Crystal; Symmetry; Case; Method; Remark; Result
Te3SeO8; P-1; S dopant on an O site (S_{O}), 2i site at (0.32, 0.36, 0.07), under the growth conditions most favorable for the defect; r2SCAN+rVV10 with HSE06 band edges; further charges may be stable; "E_f(q = -3, E_F = E_VBM) 12.28 eV; E_f(q = -4, E_F = E_VBM) 14.40 eV"
Ag6W3O8(TeO3)4; C2/c; interstitial H (H_{i}), in equilibrium with the competing phases the host would decompose into; r2SCAN with HSE06 band edges; -; "E_f(q = +1, E_F = E_VBM) -1.17 eV; E_f(q = -1, E_F = E_VBM) 4.41 eV"
Ge(SO3)2; P21/c; Dy replacing Ge, at the defect's most favorable μ limit; r2SCAN with HSE06 band edges; further charges may be stable; "E_f(q = +1, E_F = E_VBM) 1.91 eV; E_f(q = 0, E_F = E_VBM) 3.23 eV; E_f(q = -1, E_F = E_VBM) 5.52 eV"
half-Heusler ZrRhSb; -; N dopant on a Sb site (N_{Sb}), at the chemical potential limit most favorable to the defect; r2SCAN with HSE06 band edges; -; E_f(q = -4, E_F = E_VBM) 9.76 eV